Simulation summary

With r2SCAN ΔSCF on r2SCAN+rVV10 geometries, we obtain for a Co atom (in CHCoO2; bonded to 2 O and C, and to 2 O of the surface) of the adsorbed product of the step O-Co(C5H5)* + HCOOH → O-Co(O2CH)* + CpH (earlier: CoCp2 binds at O-H and loses Cp as CpH) on (101) face of alpha-cristobalite SiO<sub>2</sub> carrying 4.9 hydroxyls per square nanometre as single silanols (coverage 0.61 per nm²) (remark: not checked against measurements; the product may have lower forms; about the mean of a spin-split line; functionals disagree widely; less sure for a transition metal in a compound) an initial-state part of the Co 2p3/2 shift (relative to Co bonded to 7 C in gaseous CoCp(CO)2) of 0.24 eV.